Simulation summary

the gas-phase reaction YCp2Br → YCp2 + Br | a collision-limit estimate on r2SCAN-D4//PBE0-D3(BJ) (remark: not checked against measurements) | upper limit of log10 k∞ (k∞ in s⁻¹) at 200 °C -35.8 | upper limit of log10 k∞ (k∞ in s⁻¹) at 300 °C -26.7 | upper limit of log10 k∞ (k∞ in s⁻¹) at 400 °C -20.2
gas-phase reaction Ti(CF3)(OMe)3 → Ti(OMe)3 + CF3 | a collision-limit estimate on r2SCAN-D4//PBE0-D3(BJ) (remark: not checked against measurements) | upper limit of log10 k∞ (k∞ in s⁻¹) at 200 °C -8.5 | upper limit of log10 k∞ (k∞ in s⁻¹) at 300 °C -3.5 | upper limit of log10 k∞ (k∞ in s⁻¹) at 400 °C 0.0